Computed values

PrCo2Ga (P2/m); r2SCAN meta-GGA; d_NN(Co–Ga): 2.42 Å; d_NN(Pr–Co): 3.03 Å
W2TeSeS2 (P3m1); r²SCAN+rVV10; d_NN(W–S): 2.43 Å; d_NN(W–Se): 2.53 Å; d_NN(W–Te): 2.69 Å
Ra2UPuO6 (Fm-3m); r²SCAN+U; d_NN(U–O): 2.16 Å; d_NN(Pu–O): 2.31 Å; d_NN(Ra–O): 3.16 Å
Ta2Ru6C (Fm-3m); r2SCAN meta-GGA; d_NN(Ru–C): 2.01 Å; d_NN(Ta–Ru): 2.78 Å
ZrIrPdIn (F-43m); r2SCAN meta-GGA; d_NN(Ir–In): 2.83 Å; d_NN(Zr–Ir): 2.83 Å; d_NN(Zr–Pd): 2.83 Å
MgRh14Cu (P4/mmm); r2SCAN meta-GGA; d_NN(Rh–Rh): 2.66 Å; d_NN(Mg–Rh): 2.69 Å; d_NN(Rh–Cu): 2.69 Å
ScTaB4 (Immm); r2SCAN meta-GGA; d_NN(B–B): 1.77 Å; d_NN(Sc–B): 2.45 Å; d_NN(Ta–B): 2.46 Å
Ba3Cu2Zn2Sb4 (P-3m1); r²SCAN+rVV10; d_NN(Cu–Sb): 2.64 Å; d_NN(Zn–Sb): 2.72 Å; d_NN(Ba–Sb): 3.46 Å